Computed values

Q: What does r2SCAN give for the Zr–6H-SiC(000$\bar{1}$) interface?
A: The areal energy density of the interface is -1.76 J m-2.